ωB97X-D3(BJ) predicts that gaseous Hf(NH2)4⁺ (doublet, cation of: tetraamidohafnium) has a shortest Hf–N bond length (central atom to ligand) of 2.005 Å, a maximum centre-to-ligand Hf–N distance of 2.220 Å, a narrowest N–Hf–N angle of 88 degrees and a maximum bond angle θ(N-Hf-N) of 118 degrees.

PBE0-D3(BJ) predicts that gaseous Hf(NMe2)3(OAc) has a shortest centre–ligand Hf–N bond length of 2.023 Å, a largest Hf-N separation between central Hf and a ligand N of 2.035 Å, a shortest centre–ligand Hf–O bond length of 2.223 Å, a largest Hf-O separation between central Hf and a ligand O of 2.242 Å, a central Hf atomic charge from intrinsic atomic orbitals of 1.47 e and a Bader charge of the central Hf atom of 2.52 e.